DFT results

r2SCAN predicts that an O atom (bonded to 3 In and 1 Ga; 2.86 Å from the defect) at an O vacancy holding two H (charge +2; as one H on metal and a hydroxyl; the missing O was bonded to 2 In and 2 Ga; nearest metals Ga at 1.9 Å, In at 2.2 Å, In at 2.3 Å, Ga at 3.3 Å and Ga at 3.5 Å) in amorphous indium-gallium oxide (2:1 In:Ga) (remark: such values missed their lab check; a learned potential made the glass) has a NQCC C_Q for ¹⁷O of -3.29 MHz and a quadrupole asymmetry parameter η of 0.41. rev-vdW-DF2 gives the band of the O-H stretch of OH bonded to Ga and In (one mode per cell) at the reacting site after the step O-H* + AlMe3 → O-AlMe2* + CH4 on a-InGaZnO4 (6.9 OH/nm²) (lateral cell size 1.2 nm²) (remark: one small patch, and a learned potential made the glass; the product may have lower forms) an average length of the bonds undergoing the stretching vibration of 0.974 Å. optB88-vdW//rev-vdW-DF2 gives the reaction TiCpCl3* → TiCpCl2* + Cl* on Al-terminated Al3Ti(110) precovered with 17.1 H per nm² (1.4 nm² cell) (remark: the same calculation in rev-vdW-DF2 missed its lab check on clean surfaces' barriers; the layer rearranges into a higher form than its reference, and a lower one may exist; the search may have missed a lower arrangement of the layer; it binds differently on the clean surface) an ETS(covered) − ETS(clean), both relative to the gas phase of -0.24 eV. DD-r2SCAN gives Ag on Sn's site in rutile SnO2 [P42/mnm] (net spin 1 μB at charge 0 and 2 μB at charge -1) (remark: from an extrapolated curve; such barriers missed their lab check, and real ones can be far lower) a classical barrier for hole capture at charge state -1 (configuration-coordinate diagram) of 0.35 eV. rev-vdW-DF2 gives the surface reaction WOCl4_ad → WCl4_ad + O_ad on Si-terminated WSi2(112) (tetragonal phase) in the presence of 6.4 coadsorbed Cl per nm² (simulation cell of 1.24 nm² in the surface plane) (remark: this method missed its lab check on clean surfaces' barriers; the layer has a lower arrangement that the search missed; the saddle has no imaginary mode on a rigid slab; the surface itself rearranges; the layer rearranges into a higher form than its reference, and a lower one may exist; may include a further rebuilding of the surface; DFT didn't follow the whole path; the saddle is mainly another motion than the bond's breaking) an apparent activation energy relative to the gas-phase reactant of 0.95 eV. TASK predicts that N_O near the interface of the SiO2-capped polar faces of Al0.25Ga0.75N (1.3 Å deep in a-SiO2 beyond interface no. 1 (metal-polar Al0.25Ga0.75N(0001)), 1 Ga and 2 Si around the site) (remark: one site in one model; one charge is only metastable; the same calculation in HSE06 missed its lab check) has an Et − Ev (+1/0), Al0.25Ga0.75N of -0.67 eV. r2SCAN predicts that hydrogen in an interstitial position complexed with a titanium dopant on a silicon site (H(i)–Ti(Si)) in 4H-silicon carbide [P63mc] (Si site with quasi-cubic stacking, spin magnetic moments of 1 μB in the 0 charge state and 0 μB in the -1 charge state, with the 0 state in a metastable atomic configuration) (remark: one charge is never the lowest (negative U); such values missed their lab check) has a relaxation energy in charge state 0, from the equilibrium geometry of charge state -1 of 0.29 eV, a Huang–Rhys factor in charge state 0, starting from the geometry of charge state -1 of 5.2, an effective phonon energy at charge 0, 0/-1 configuration coordinate of 45 meV, a relaxation energy in charge state -1, from the equilibrium geometry of charge state 0 of 0.39 eV, a Huang–Rhys factor in charge state -1, starting from the geometry of charge state 0 of 6.4 and an effective phonon energy at charge -1, 0/-1 configuration coordinate of 53 meV. r2SCAN-D4/SMD//B3LYP-D4 with 12 explicit outer waters predicts that the aqueous deprotonation reaction [Mn(C3H3O4)(H2O)4]⁺ → [Mn(C3H2O4)(H2O)4] + H⁺ (ligand, in any protonation state: malonate) (remark: the same calculation in ωB97M-V/SMD missed its lab check; the method's mean absolute error on like measurements is 2.6 log units) has an acidity constant pK_a at 25 °C of 1.0. rev-vdW-DF2 gives the reaction Ru(Me-amd)2(CO)2* → Ru(Me-amd)2(CO)* + CO* on Ru(10-15) precovered with 5.9 O per nm² (1.69 nm² cell, Me-amd: N,N'-dimethylacetamidinate) (remark: this method missed its lab check on clean surfaces' barriers; the layer rearranges into a higher form than its reference, and a lower one may exist; the search may have missed a lower arrangement of the layer; only an estimate, as no saddle converged) an ETS − EIS, with the adsorbed reactant as initial state of 0.63 eV and an apparent activation energy relative to the gas-phase reactant of -3.25 eV. HSE06 on r2SCAN+rVV10 geometries gives anatase TiO2 with 1 Y for Ti and 1 Sb for Ti in 16 formula units (lowest arrangement found, stress-free) (remark: the same calculation in r2SCAN+rVV10 missed its lab check; the rutile cell can't hold a distortion that may lower it; these methods wrongly put other TiO2 phases below rutile) a ΔE vs. rutile of -67.0 meV per formula unit. transition-state theory with Eckart tunneling on PBE0-D3(BJ)//ωB97X-D3(BJ) gives the gas-phase protolysis SiF4 + CH3CH(CH3)OH → SiF3OCH(CH3)2 + HF (remark: the same calculation in ωB97M-V missed its lab check on rates) a log10(k∞/cm³ molecule⁻¹ s⁻¹) at 100 °C of -23.8, a log10(k∞/cm³ molecule⁻¹ s⁻¹) at 200 °C of -21.9, a log10(k∞/cm³ molecule⁻¹ s⁻¹) at 300 °C of -20.6 and a log10(k∞/cm³ molecule⁻¹ s⁻¹) at 400 °C of -19.7. r2SCAN+rVV10//rev-vdW-DF2 gives the reaction MoO2(acac)2* → MoO2(acac)* + acac* on Mo(110) precovered with 4.6 O per nm² (1.75 nm² cell, acac: acetylacetonate) (remark: the same calculation in rev-vdW-DF2 missed its lab check on clean surfaces' barriers; DFT didn't follow the whole path; further bonds break past the saddle) an ETS − EIS, with the adsorbed reactant as initial state of 0.95 eV, an apparent activation energy relative to the gas-phase reactant of -5.20 eV and an ETS(covered) − ETS(clean), both relative to the gas phase of 1.37 eV.